Computed values

Formula; Symmetry; System; Theory; Remark; Result
AgAlS2 (silver aluminum sulfide); No. 156; p-type conduction; r2SCAN + spin-orbit coupling; -; "highest power factor over relaxation time (300 K) 28 ×10¹⁰ W/(m K² s); highest power factor over relaxation time (600 K) 69 ×10¹⁰ W/(m K² s); highest power factor over relaxation time (900 K) 110 ×10¹⁰ W/(m K² s)"
P-Cu2MoS4; -; electron transport; r2SCAN + spin-orbit coupling; The undoped crystal's own electrons and holes change the coefficient by 10 μV/K or more up to 10¹⁸ per cm³ at 900 K, and the second set's often at heavier doping and lower temperature too. Those values hang on the gap, and on giving electrons and holes the same relaxation time. r2SCAN usually makes a gap too narrow. HSE06 gives these bands a gap of 1.82 eV; highest power factor over relaxation time (with a coefficient of at least 100 microvolt per K, 300 K) 13 ×10¹⁰ W/(m K² s)
CaBiGaB2O7; No. 35; electron transport; r2SCAN + spin-orbit coupling; -; "highest power factor over relaxation time (300 K) 5.6 ×10¹⁰ W/(m K² s); highest power factor over relaxation time (600 K) 8.9 ×10¹⁰ W/(m K² s); highest power factor over relaxation time (900 K) 8.6 ×10¹⁰ W/(m K² s)"
costibite (CoSbS); -; electron transport; HSE06 + spin-orbit coupling; -; "highest power factor over relaxation time (300 K) 14 ×10¹⁰ W/(m K² s); highest power factor over relaxation time (600 K) 51 ×10¹⁰ W/(m K² s); highest power factor over relaxation time (900 K) 92 ×10¹⁰ W/(m K² s)"
MgPdF6; R-3; holes; r2SCAN + spin-orbit coupling; The holes are so heavy that they may hop rather than move in bands, which the calculation assumes; "highest power factor over relaxation time (300 K) 17 ×10¹⁰ W/(m K² s); highest power factor over relaxation time (600 K) 18 ×10¹⁰ W/(m K² s); highest power factor over relaxation time (900 K) 17 ×10¹⁰ W/(m K² s)"
argyrodite Li6O(PO4)Cl; -; p-type conduction; r2SCAN + spin-orbit coupling; The holes are so heavy that they may hop rather than move in bands, which the calculation assumes; "highest power factor over relaxation time (300 K) 3.0 ×10¹⁰ W/(m K² s); highest power factor over relaxation time (600 K) 3.7 ×10¹⁰ W/(m K² s); highest power factor over relaxation time (900 K) 4.1 ×10¹⁰ W/(m K² s)"
Nd4O4Se3; No. 38; electron transport; HSE06; -; highest power factor over relaxation time (with a coefficient of at least 100 microvolt per K, 300 K) 14 ×10¹⁰ W/(m K² s)
BaTa2O3(AsO4)2; No. 166; p-type conduction; r2SCAN + spin-orbit coupling; -; "highest power factor over relaxation time (300 K) 17 ×10¹⁰ W/(m K² s); highest power factor over relaxation time (600 K) 17 ×10¹⁰ W/(m K² s); highest power factor over relaxation time (900 K) 19 ×10¹⁰ W/(m K² s)"